Simulation summary

Calculations on tetragonal CoNi$_{6}$Cu (P4/mmm, #123) (+1.6% strain applied along the [001] axis) with DFT-PBE yield an electronic DOS in a window of about ±0.2 eV centered on the Fermi energy of 1.154 states/eV per atom, a spin polarization ratio near the Fermi energy of -70.88 % and a largest single-site spin moment (m$_{max}$) of 1.776 μ_B. With rev-vdW-DF2, we obtain for TaMoTe4 (P-6m2) (+2.4% biaxial strain in the (0001) plane, other dimensions held) an electronic DOS in a window of about ±0.2 eV centered on the Fermi energy of 0.535 states/eV per atom and an average in-plane normal stress (+ tensile, − compressive) of 3.252 GPa.